compound  system  theory  remark  result
adsorbed HCO on Rh(111) (cyclopentadienyl precoverage 1.3 nm⁻²)  surface cell area 1.57 nm²  rev-vdW-DF2  this method missed its lab check on clean surfaces  formation energy (against CH4(g), H2O(g) and H2(g)) 1.13 eV
CH3NH adsorbate on D0₂₃-type ZrAl3(110), Al termination  -  rev-vdW-DF2  this method missed its lab check  formation energy (against CH4(g), NH3(g) and H2(g)) -0.61 eV
atomic N adsorbed on Mo(110) precovered with 2.7 CH2CHCH2 per nm²  1.12 nm² cell  RPBE//rev-vdW-DF2  the same calculation in rev-vdW-DF2 missed its lab check on clean surfaces  formation energy (against NH3(g) and H2(g)) -0.59 eV; change in adsorption energy from the clean surface (positive if weaker) 0.00 eV
interstitial H near the interface of HfO2 on Ge(001)  0.5 Å into the Ge from interface 2, the lower (001) face of Ge against HfO2, bonded to 1 O at charge +1, bonded to 1 O at charge -1, Fermi level at the VBM of Ge, against H2 molecules  r2SCAN  one site in one model; its depth differs with its charge; not checked against measurements  formation energy (charge +1) -1.16 eV
Ni(iPr-amd) adsorbed on Al-terminated NiAl(100)  iPr-amd: N,N'-diisopropylacetamidinate  RPBE//rev-vdW-DF2  the same calculation in rev-vdW-DF2 missed its lab check  formation energy (against Ni(s), CH4(g), NH3(g) and H2(g)) 7.57 eV
monatomic hydrogen adsorbed on the (211) facet of Ir after adsorption of ethyl-Cp groups to an areal density of 1.6 nm⁻²  surface cell area 1.82 nm²  r²SCAN+rVV10//rev-vdW-DF2  the same calculation in rev-vdW-DF2 missed its lab check on clean surfaces  formation energy (against H2(g)) -0.92 eV
CoH(PF3)3 on Co/Si-terminated CoSi2(110)  -  RPBE//rev-vdW-DF2  the same calculation in rev-vdW-DF2 missed its lab check  formation energy (against Co(s), HF(g), PH3(g) and H2(g)) -4.73 eV
CF2C(O)CC(CF3)O adsorbate on Al/Cu-terminated θ-phase CuAl2(101)  -  RPBE//rev-vdW-DF2  the same calculation in rev-vdW-DF2 missed its lab check  formation energy (against H2O(g), CH4(g), HF(g) and H2(g)) 11.08 eV
SiHI2 adsorbed on Si-terminated PtSi(011) (axes b < a < c) precovered with 4.4 PF3 per nm²  surface cell area 1.58 nm²  optB88-vdW//rev-vdW-DF2  the same calculation in rev-vdW-DF2 missed its lab check on clean surfaces; the layer rearranges into a lower form than its reference; an adsorbed state may be short-lived; the search may have missed a lower arrangement of the layer  formation energy (against HI(g), SiH4(g) and H2(g)) -2.11 eV; change in adsorption energy from the clean surface (positive if weaker) 0.62 eV
AlH on Al/Ru-terminated RuAl(110)  -  optB88-vdW//rev-vdW-DF2  the same calculation in rev-vdW-DF2 missed its lab check  formation energy (against Al(s) and H2(g)) -1.30 eV
adsorbed COOH on Ru(10-15) (cyclopentadienyl precoverage 1.8 nm⁻²)  surface cell area 1.69 nm²  r²SCAN+rVV10//rev-vdW-DF2  the same calculation in rev-vdW-DF2 missed its lab check on clean surfaces  formation energy (against H2O(g), CH4(g) and H2(g)) 0.71 eV
near-interface Zn_Al in an a-Al2O3/a-InGa3Zn2O8 stack  1.5 Å into the amorphous Al2O3 from interface 1, at a site bonded to 4 O, Fermi level at the VBM of amorphous InGa3Zn2O8, against hcp Zn and fcc Al  HISS  one site in one model; a hybrid's energy for a metal is a doubtful reference; not checked against measurements  formation energy (charge 0) 6.02 eV; formation energy (charge -1) 7.20 eV
CH3C(CH3)NCHCH adsorbed on Al-terminated Ni2Al3(10-11)  -  optB88-vdW//rev-vdW-DF2  the same calculation in rev-vdW-DF2 missed its lab check  formation energy (against CH4(g), NH3(g) and H2(g)) 3.53 eV
SiH3SiHSiH3 adsorbed on Ru/Si-terminated CsCl-type RuSi(110) precovered with 2.1 tmm per nm²  0.97 nm² cell, tmm: trimethylenemethane  rev-vdW-DF2  this method missed its lab check on clean surfaces; the surface itself rearranges; a bond is so stretched that an adsorbate may be little more than its pieces; the layer rearranges into a higher form than its reference, and a lower one may exist  formation energy (against SiH4(g) and H2(g)) -2.64 eV
interstitial-type H defect near the boundary of non-crystalline La2O3 on non-crystalline HfO2  interface 2, 5.3 Å into a-La2O3, bonds to 1 La + 1 O (q = +1) and to 3 La (q = -1), Fermi energy at the top of the a-La2O3 valence band, relative to H2 molecules  HISS  one site in one model; not checked against measurements  formation energy (charge +1) -3.69 eV
atomic H adsorbed on Al-terminated γ-TiAl(110) precovered with 4.4 N(CH3)2 per nm²  surface cell area 1.37 nm²  RPBE//rev-vdW-DF2  the same calculation in rev-vdW-DF2 missed its lab check on clean surfaces  formation energy (against H2(g)) -0.60 eV; change in adsorption energy from the clean surface (positive if weaker) -0.20 eV
interstitial O near the SiO2/Si(111) interface  d = 6.2 Å from interface 1 into the a-SiO2, q = 0: bonded to 2 Si, q = -2: bonded to 2 Si, Fermi level at the valence-band maximum of Si, relative to O2 molecules  r2SCAN  one site in one model; the defect moves or rebonds away from this site; not checked against measurements  formation energy (charge 0) 1.56 eV
interstitial O near the interface of SiO2 on the polar faces of 4H-SiC (model 3)  5.6 Å into the 4H-SiC from interface 1, the Si face, (0001), of 4H-SiC against SiO2, bonded to 1 C + 2 Si at charge +2, bonded to 4 Si at charge -2, Fermi level at the VBM of 4H-SiC, against O2 molecules  HISS  one site in one model; a charge may be bound only by the small cell; not checked against measurements  formation energy (charge -1) 4.84 eV
SiH3SiH2 on the PF3-modified NiSi2(111) slab (silicon termination, initial PF3 surface density 1.7 per nm²)  surface cell area 1.15 nm²  rev-vdW-DF2  this method missed its lab check on clean surfaces; an adsorbed state may be short-lived  formation energy (against SiH4(g) and H2(g)) -0.84 eV; change in adsorption energy from the clean surface (positive if weaker) -0.12 eV
CH3CHCH on Si/Ti-terminated Ti5Si3(0001)  -  optB88-vdW//rev-vdW-DF2  the same calculation in rev-vdW-DF2 missed its lab check; the program warned about an electronic state; some starts fell apart, so it may be short-lived  formation energy (against CH4(g) and H2(g)) 1.24 eV
interstitial N2 in amorphous InGaZnO_x (In:Ga:Zn = 5:1:6)  adjacent to a void, where the charge 0 state is an N2 molecule with no metal bound to either N, Fermi energy at the conduction band edge, relative to gaseous N2  HSE06  a learned potential made the glass; not checked against measurements; without dispersion; one site in one model; includes a lasting rearrangement of the glass  formation energy (charge 0) 1.33 eV
AlCl4 adsorbed on Al/Cu-terminated η2-CuAl(001) (axes b < c < a)  -  optB88-vdW//rev-vdW-DF2  the same calculation in rev-vdW-DF2 missed its lab check; some starts fell apart, so it may be short-lived  formation energy (against Al(s), HCl(g) and H2(g)) -7.13 eV
HfH(cyclo[CCHCHCHCH])(NH) adsorbed on Hf/N-terminated HfN(100)  -  rev-vdW-DF2  this method missed its lab check  formation energy (against Hf(s), CH4(g), NH3(g) and H2(g)) 2.03 eV
interstitial H near the interface of amorphous HfO2 on monolayer WS2  0.4 Å into the monolayer WS2 from interface 2, bonded to 1 O at charge +1, bonded to 1 Hf at charge -1, Fermi level at the VBM of monolayer WS2, against H2 molecules  HISS  one site in one model; not checked against measurements  formation energy (charge 0) 1.95 eV; formation energy (charge -1) 3.27 eV